At the r2SCAN level, a CuInP2S6-type monolayer of CuInP2S6 (at +4% biaxial strain, relaxed from a polar start, dipole pointing up) (remark: not checked against measurements) shows a valence band maximum relative to the vacuum above of -6.156 eV and a conduction band minimum relative to the vacuum above of -4.564 eV.
According to rev-vdW-DF2, an adsorbed layer of CO on Si-terminated MnP-type RhSi(011), indexed with b < a < c (lateral cell area: 1.58 nm²) (remark: not checked against measurements) has a mean adsorption energy per adsorbate (negative if bound) (0.6 per nm²) of -1.28 eV, a mean adsorption energy per adsorbate (negative if bound) (2.5 per nm²) of -1.23 eV, a mean adsorption energy per adsorbate (negative if bound) (5.1 per nm²) of -1.24 eV, a mean adsorption energy per adsorbate (negative if bound) (10.1 per nm²) of -0.96 eV, a mean adsorption energy per adsorbate (negative if bound) (10.7 per nm²) of -0.90 eV and a mean adsorption energy per adsorbate (negative if bound) (11.4 per nm²) of -0.83 eV.